PBEsol gives Hg2SSe (P3m1) (remark: doubtful) an elastic constant C44 of 12.12 GPa, a Voigt-Reuss-Hill Poisson ratio ν_VRH of 0.381, a longitudinal wave speed c_L in a polycrystal of 3.063 km s⁻¹, a speed of sound (shear waves, polycrystal) of 1.344 km s⁻¹ and a Debye temperature from elastic constants of 150.1 K.
PBEsol predicts that PdCu (No. 166) (remark: doubtful) has an electronic DOS in a window of about ±0.4 eV centered on the Fermi energy of 0.652 states/eV per atom.
PET-MAD-S 1.6 (machine-learned potential) gives In2H2ClF3 (No. 69) (remark: doubtful: the cell and its end members may not have kept one structure) a formation energy referenced to the P4/mmm phases of InHF2 and InHCl2 of 20.36 meV per atom.
PBE predicts that t-zirconium(IV) oxide has a calculated minimum direct band gap of 4.134 eV. Experimentally, ZrO2 (tetragonal, P42/nmc) has a smallest direct gap of 5.87 eV (film, nanostructure, 5 nm layers in Al2O3 nanolaminate, Al2O3 absorption subtracted, optical transmission and reflection).
r2SCAN+rVV10 gives Sb substituting for Zn (site 2 of 2) in CdHgZn2S4 (P3m1) (1 in 8) (remark: doubtful: it includes the strain energy of another functional's geometry) a substitutional energy of 3.56 eV.
PBEsol predicts that a (001)-oriented surface of CuAg (No. 12) (slab thickness = 12.9 Å) has a calculated bandgap energy of 0.00 eV.
PBE predicts that a neutral silicon monovacancy (V_Si) (10-fold site) in PdRuSi4 (No. 166) (supercell of 24 atoms) has an electronic DOS in a window of about ±0.4 eV centered on the Fermi energy of 0.443 states/eV per atom.
PBEsol predicts that the (100) surface of Ti4CN (I-4m2) (4.2 Å film) has an E_vac − E_F of 3.61 eV.
PBEsol predicts that a (11-20)-oriented surface of Si2CGe (No. 160) (slab thickness = 5.1 Å) has an electronic DOS in a window of about ±0.2 eV centered on the Fermi energy of 0.328 states/eV per atom.
PBE predicts that a (001)-oriented surface of titanium(IV) oxide (No. 62) (slab thickness = 4.5 Å) has a CBM depth below vacuum of 4.13 eV. Experiment gives TiO2 (phase not stated) an electron affinity of 4.1 eV.
r²SCAN gives the (110) surface of antifluorite Li2S (Fm-3m) (4.0 Å film) a surface energy per unit area of 0.56 J m-2.
optB88-vdW predicts that In2Sc6CN (No. 225) (remark: doubtful: it includes the strain energy of another functional's geometry) has a formation enthalpy of -1.01 eV atom⁻¹.